Crystal & Space group & System & Functional & Result \\
\hline
LaCN2F & P21/m & - & r2SCAN & formation energy per atom -1.92 eV/atom \\
Bi2Mg4O & #139 & - & vdW-DF3-opt1 & mean atomic volume 20.1 Å³/atom \\
zinc cyanamide & #166 & - & r2SCAN & theoretical density 4.118 g/cm³; average nearest-neighbor distance 1.465 Å; cell parameter a 3.240 Å; lattice parameter c 14.03 Å; mean bond length between the Zn site and its 6 nearest neighbours 2.175 Å \\
As2BaHfO8 & #12 & at the lattice parameters of BaHfP2O8 & r2SCAN & average nearest-neighbor distance 1.788 Å; mean bond length between the As site and its 4 nearest neighbours 1.674 Å \\